## rhombohedral Rb4BeP2 (space group R-3m, no. 166)
DFT-PBEsol results
remark: doubtful
mean clamped-ion dielectric constant: 4.545
isotropically averaged refractive index n(λ → ∞): 2.132

## Ta2ZrMoP4 (space group Pmm2)
DFT (r2SCAN) results
near-Fermi-level density of states (DOS, window half-width ≈ 0.2 eV): 0.234 states/eV per atom

## YSc2GaN4 (space group Cmmm), -2.4% biaxial strain in the (001) plane
optB86b-vdW results
calculated Eg: 0.33 eV

## Sr3PbSe4 (space group Pmmm)
hybrid DFT (HSE06) results
conduction-band effective mass: 0.21 m0